Q: What does ωB97M-V/C-PCM//B3LYP-D4 give for the aqueous cleavage of the P-O bond of PO(OH)2-OPO(OH)2 (a cluster model of phosphosilicate glass) by HF with H3O⁺ (microsolvated by 3 additional H2O, c(preassociated etchant) = 1 mol/L, associative path) (remark: this method missed its lab check)?
A: The ΔG(separated reactants → reactant complex) at 25 °C is -7.8 kJ mol⁻¹, the Gibbs activation energy ΔG‡ of TS1 measured from the separate reactants (3 H transfers with formation of the P-F bond, 25 °C) is 75.8 kJ mol⁻¹, the relative free energy ΔG of the adduct IM1 at 25 °C (separated reactants taken as zero) is 62.9 kJ mol⁻¹, the G_rel of intermediate 2 (adduct, 25 °C, reference: reactants at infinite separation) is 23.2 kJ mol⁻¹, the Gibbs free energy change from the isolated reactants to the third transition state (coupled P-O cleavage and H transfer) at 25 °C is 29.3 kJ mol⁻¹ and the Gibbs free energy of the product complex relative to the separated reactants at 25 °C is -19.8 kJ mol⁻¹.

Q: What does r2SCAN-D4/SMD//B3LYP-D4 give for the aqueous cleavage of the Ge-O bond of Ge(OH)F2-OGe(OH)3 (a cluster model of GeO2) by HF2⁻ (3 further explicit waters, etchant at 1 mol/L, associative path) (remark: this method missed its lab check)?
A: The ΔG(separated reactants → reactant complex) at 25 °C is -9.4 kJ mol⁻¹, the ΔG at 25 °C from the separated reactants to the first transition state (Ge–F bond formation with hydrogen transfer) is 0.8 kJ mol⁻¹, the relative free energy ΔG of the adduct IM1 at 25 °C (separated reactants taken as zero) is -50.3 kJ mol⁻¹, the free energy of the second transition state (Ge–F bond formation and hydrogen transfer) with respect to the isolated reactants at 25 °C is -32.9 kJ mol⁻¹, the G_rel of intermediate 2 (adduct, 25 °C, reference: reactants at infinite separation) is -69.8 kJ mol⁻¹ and the free energy of the third activated complex (H transfer) relative to the sum of the individual reactant free energies at 25 °C is -58.2 kJ mol⁻¹.

Task: estimate the ωB97M-V/SMD//B3LYP-D4 result for the aqueous cleavage of the Si-O bond of Si(CH3)3-OSi(OH)3 (a cluster model of a silylated oxide or low-k film) by OH⁻ with N(CH3)4⁺ (microsolvated by 3 additional H2O, c(preassociated etchant) = 1 mol/L, associative path) (remark: this method missed its lab check).
Answer: ΔG(separated reactants → reactant complex) at 25 °C -18.6 kJ mol⁻¹, Gibbs energy of activation Δ‡G for TS1 measured from the isolated reactants (formation of the Si-O bond, 25 °C) 65.5 kJ mol⁻¹, G_rel of the intermediate (adduct, 25 °C, separated reactants as reference) 48.5 kJ mol⁻¹, ΔG of TS2 vs. separated reactants (Si–O cleavage, 25 °C) 49.5 kJ mol⁻¹ and Gibbs free energy of the product complex relative to the separated reactants at 25 °C -7.3 kJ mol⁻¹

Task: estimate the PBE0-D3(BJ)/SMD//B3LYP-D4 result for the aqueous cleavage of the Si-O bond of SiF3-OSi(OH)3 (a cluster model of SiO2) by F⁻ with NH4⁺ (3 further explicit waters, etchant at 1 mol/L, its parts already together, associative path) (remark: this method missed its lab check).
Answer: ΔG(separated reactants → reactant complex) at 25 °C 5.1 kJ mol⁻¹, Gibbs energy of activation Δ‡G for TS1 measured from the isolated reactants (formation of the Si-F bond, 25 °C) 13.5 kJ mol⁻¹, relative free energy ΔG of the adduct IM1 at 25 °C (separated reactants taken as zero) -35.5 kJ mol⁻¹, Gibbs free energy of TS2 (Si–O bond formation) relative to the separated reactants at 25 °C -7.9 kJ mol⁻¹, G_rel of intermediate 2 (adduct, 25 °C, reference: reactants at infinite separation) -22.3 kJ mol⁻¹ and relative Gibbs energy of intermediate 3 (adduct, 25 °C, separated reactants = 0) 7.0 kJ mol⁻¹